compound & space group & functional & refraction index & optical birefringence \\
\hline
RbGdZnO3 & Cmcm & HSE06, on the structure from r2SCAN, of the electrons alone, at long wavelengths & 1.784 & 0.194 \\
barium manganese oxide BaMn$_{2}$O$_{4}$ & #57 & HSE06, on the structure from r2SCAN+U, of the electrons alone, at long wavelengths & 2.141 & 0.184 \\
CuGa2O4 & I41/amd & HSE06, on the structure from r2SCAN+U, of the electrons alone, at long wavelengths & 2.040 & 0.031 \\
lanthanum molybdenum oxide LaMoO$_{4}$ & #14 & r2SCANh, of the electrons alone, at long wavelengths & 2.343 & 0.323 \\
alpha-V$_{2}$Cu$_{3}$O$_{8}$ & #2 & HSE06, on the structure from r2SCAN+U, of the electrons alone, at long wavelengths & 2.090 & 0.232 \\
monoclinic LaTaO4 & P21/c & r2SCAN, of the electrons alone, at long wavelengths & 2.173 & 0.050 \\
tetragonal NaTaO3 & P4/mbm & r2SCAN, of the electrons alone, at long wavelengths & 2.174 & 0.002 \\
Sr3MoN4 & C2/c & r2SCAN, of the electrons alone, at long wavelengths & 2.198 & 0.056 \\
indium vanadium oxide In$_{2}$V$_{2}$O$_{7}$ & #12 & HSE06, on the structure from r2SCAN+U, of the electrons alone, at long wavelengths & 2.824 & 1.283 \\
strontium aluminum oxide Sr$_{12}$Al$_{14}$O$_{33}$ & #1 & r2SCAN0, of the electrons alone, at long wavelengths & 1.581 & 0.008 \\
AlScCO & #186 & r2SCAN, of the electrons alone, at long wavelengths & 2.650 & 0.400 \\
lanthanum lutetium oxide LaLuO$_{3}$ & #62 & HSEsol, of the electrons alone, at long wavelengths & 2.031 & 0.051 \\
gadolinium copper oxide Gd$_{3}$CuO$_{6}$ & #2 & HSE06, on the structure from r2SCAN+U, of the electrons alone, at long wavelengths & 2.177 & 0.381 \\
YMoO3 & Pnma & HSE06, on the structure from r2SCAN, of the electrons alone, at long wavelengths & 2.334 & 0.141 \\
Hf2ZrGeO8 & I-42m & PBE0, of the electrons alone, at long wavelengths & 2.081 & 0.059 \\
MgNi4O8 & R-3m & HSE06, on the structure from r2SCAN+U, of the electrons alone, at long wavelengths & 2.570 & 1.106 \\